Compound  Case  Theory  Remark  Result
low-density amorphous InGaZnO4 (4.75 g/cm³)  O atom (bonded to 1 In and 2 Zn at 1.91 to 2.08 Å), quenched structure 8, no defects  HSE06 on r2SCAN geometries  such values missed their lab check; a learned potential made the glass  ¹⁷O quadrupole coupling constant (C_Q) 6.21 MHz
amorphous multicomponent oxide with In, Ga and Zn cations in a mole ratio of 3:2:1  O atom (bonded to 1 In, 1 Ga and 1 Zn; 3.23 Å from the defect) at interstitial H (charge +1; as a hydroxyl; nearest metals Ga at 2.4 Å, Zn at 2.5 Å, Ga at 3.1 Å, In at 3.2 Å and Zn at 3.7 Å)  LAK on r2SCAN geometries  such values missed their lab check; a learned potential made the glass  ¹⁷O quadrupole coupling constant (C_Q) -2.97 MHz
amorphous In-Ga mixed oxide with a molar In-to-Ga ratio of 3:1  O atom (bonded to 2 In and 1 Ga; 3.65 Å from the defect) at an O vacancy holding one H (charge +1; as H on metal; the missing O was bonded to 3 In and 1 Ga; nearest metals Ga at 1.7 Å, In at 2.2 Å, In at 2.5 Å, Ga at 3.3 Å and In at 3.4 Å)  r2SCAN meta-GGA  such values missed their lab check; a learned potential made the glass  ¹⁷O quadrupole coupling constant (C_Q) 4.59 MHz; electric field gradient asymmetry parameter 0.47
amorphous multicomponent oxide with In, Ga and Zn cations in a mole ratio of 1:1:2  O atom (bonded to 2 In and 1 Ga; 2.86 Å from the defect) at an O vacancy (charge 0; the missing O was bonded to 1 Ga and 3 Zn; nearest metals Ga at 1.4 Å, Zn at 1.7 Å, Zn at 2.0 Å, Zn at 2.2 Å and In at 2.9 Å)  LAK on r2SCAN geometries  such values missed their lab check; a learned potential made the glass  ¹⁷O quadrupole coupling constant (C_Q) 4.75 MHz
amorphous multicomponent oxide with In, Ga and Zn cations in a mole ratio of 4:2:3  O atom (bonded to 2 In, 1 Ga and 1 Zn; 3.40 Å from the defect) at interstitial H (charge -1; as H on metal; nearest metals In at 1.7 Å, In at 2.1 Å, Zn at 2.9 Å, Ga at 3.0 Å and In at 3.1 Å)  r2SCAN meta-GGA  such values missed their lab check; a learned potential made the glass; usually not the lowest form at this charge  ¹⁷O quadrupole coupling constant (C_Q) -2.46 MHz; electric field gradient asymmetry parameter 0.74
amorphous multicomponent oxide with In, Ga and Zn cations in a mole ratio of 2:1:1  O atom (bonded to 1 In, 1 Ga and 2 Zn; 3.38 Å from the defect) at an O vacancy (charge 0; the missing O was bonded to 2 In and 1 Ga; nearest metals Ga at 1.6 Å, In at 1.9 Å, In at 2.6 Å, Zn at 2.7 Å and Zn at 2.9 Å)  LAK on r2SCAN geometries  such values missed their lab check; a learned potential made the glass  ¹⁷O quadrupole coupling constant (C_Q) -3.67 MHz
amorphous In-Zn mixed oxide with a molar In-to-Zn ratio of 5:1  O atom (neighbours In at 2.12 Å (which has 4 O), In at 2.14 Å (5 O), In at 2.29 Å (6 O), In at 2.36 Å (6 O); 2.42 Å from the defect) at an O vacancy holding two H (charge 0; as two H on metals; the missing O was bonded to 3 In; nearest metals In at 2.0 Å, In at 2.1 Å, In at 2.3 Å, In at 2.8 Å and In at 3.3 Å)  r2SCAN meta-GGA  such values missed their lab check; a learned potential made the glass  ¹⁷O quadrupole coupling constant (C_Q) 1.98 MHz; electric field gradient asymmetry parameter 0.60
amorphous In-Ga mixed oxide with a molar In-to-Ga ratio of 1:1  O atom (bonded to 2 In and 1 Ga; 2.73 Å from the defect) at an O vacancy (charge +2; the missing O was bonded to 1 In and 3 Ga; nearest metals In at 2.0 Å, Ga at 2.3 Å, Ga at 2.5 Å, Ga at 2.6 Å and Ga at 2.9 Å)  r2SCAN meta-GGA  such values missed their lab check; a learned potential made the glass; the sign means little, as η is near 1  ¹⁷O quadrupole coupling constant (C_Q) 4.55 MHz; electric field gradient asymmetry parameter 0.97
amorphous Ga2O3  O atom (bonded to 3 Ga; 2.88 Å from the defect) at interstitial H (charge -1; as H on metal; nearest metals Ga at 1.6 Å, Ga at 1.9 Å, Ga at 2.8 Å, Ga at 2.9 Å and Ga at 2.9 Å)  r2SCAN meta-GGA  such values missed their lab check; a learned potential made the glass; usually not the lowest form at this charge  ¹⁷O quadrupole coupling constant (C_Q) 5.89 MHz; electric field gradient asymmetry parameter 0.53
amorphous In-Ga mixed oxide with a molar In-to-Ga ratio of 1:2  O atom (bonded to 4 Ga at 1.88 to 2.07 Å), quenched structure 2, no defects  LAK on r2SCAN geometries  such values missed their lab check; a learned potential made the glass  ¹⁷O quadrupole coupling constant (C_Q) 1.80 MHz
amorphous Ga-Zn mixed oxide with a molar Ga-to-Zn ratio of 1:2  O atom (bonded to 2 Ga and 1 Zn; 3.54 Å from the defect) at interstitial H (charge -1; as a hydroxyl; nearest metals Ga at 2.3 Å, Zn at 2.4 Å, Ga at 2.7 Å, Ga at 2.8 Å and Zn at 2.9 Å)  HSE06 on r2SCAN geometries  such values missed their lab check; a learned potential made the glass; metals trap two of the electrons, and in HSE06 such forms are almost never as stable as charge +1  ¹⁷O quadrupole coupling constant (C_Q) 5.64 MHz
amorphous In-Ga-Zn oxide (In:Ga:Zn = 4:1:1)  O atom (bonded to 3 In at 2.06 to 2.17 Å), defect-free, quenched sample 2  r2SCAN meta-GGA  such values missed their lab check; a learned potential made the glass  ¹⁷O quadrupole coupling constant (C_Q) 4.82 MHz; electric field gradient asymmetry parameter 0.35